- BaSrS4 (C2), start: r²SCAN: G₀W₀@r2SCAN smallest direct quasiparticle gap from G0W0 on top of r2SCAN 3.42 eV, ΔE<sub>g</sub> (direct minus fundamental, G0W0 from r²SCAN) 0.02 eV